Computed values

We ran DFT-HSE06 on a neutral Zn-on-Ta antisite in TaCu2Zn3 [P4/mmm] (24-atom cell, from the pure elements) (remark: doubtful: it includes the strain energy of another functional's geometry) and found that its E_f is 0.6 eV. When a neutral niobium vacancy in cubic NbFe₂ [Fd3̄m, cubic] (24-atom cell, Fe-rich) is calculated with TPSS (remark: doubtful: it includes the strain energy of another functional's geometry), the E_f is 3.1 eV. We ran DFT-PBEsol on a neutral rhodium self-interstitial in hexagonal SrRh₆SiAs₃ [P6̄m2, hexagonal] (33-atom cell, from the pure elements) and found that its E_f is 4.3 eV. When a neutral selenium antisite on the germanium site in triclinic Y₆Ge₂As₃Se [P1̄, triclinic] (36-atom cell, from the pure elements) is calculated with DFT-PBEsol, the E_f is -3.0 eV. We ran DFT-PBEsol on a neutral Rh-on-Bi antisite (site 3 of 4) in Y4Rh3Bi8 [P-4m2] (30-atom cell, from the pure elements) (remark: doubtful) and found that its E_f is 2.1 eV. When a neutral nickel antisite on the cobalt site (next to 7 Co and 5 Ni) in hexagonal Co₄Ni₃ [P6₃/m, hexagonal] (28-atom cell, Ni-rich) is calculated with DFT-r2SCAN, the E_f is 0.0 eV. When a neutral lead vacancy in tetragonal Sr₃PbTe₄ [P4/mmm, tetragonal] (32-atom cell, from the pure elements) is calculated with r2SCAN-L (remark: doubtful: it includes the strain energy of another functional's geometry), the E_f is 2.8 eV. We ran rMS-RPBEl on a neutral zinc antisite on the cadmium site (site 2 of 2) in orthorhombic CdZnS₂ [Pmm2, orthorhombic] (24-atom cell, from the pure elements) (remark: doubtful: it includes the strain energy of another functional's geometry) and found that its E_f is -0.4 eV. When a neutral Cl interstitial in Na2CdSnCl6 [R3] (40-atom cell, from the pure elements) is calculated with DFT (LDA) (remark: doubtful: it includes the strain energy of another functional's geometry), the E_f is 0.1 eV. We ran DFT-r2SCAN on a neutral Ag vacancy in Pd3Ag [Cmmm] (32-atom cell, Ag-rich) and found that its E_f is 1.3 eV. We ran BLYP on a neutral K-on-Pb antisite in KPbP [P63mc] (24-atom cell, from the pure elements) (remark: doubtful: it includes the strain energy of another functional's geometry) and found that its E_f is 1.3 eV. We ran SCAN on a neutral In-on-Ga antisite (site 1 of 3) in InGa3Al2As6 [Pm] (48-atom cell, from the pure elements) (remark: doubtful: it includes the strain energy of another functional's geometry) and found that its E_f is 0.1 eV.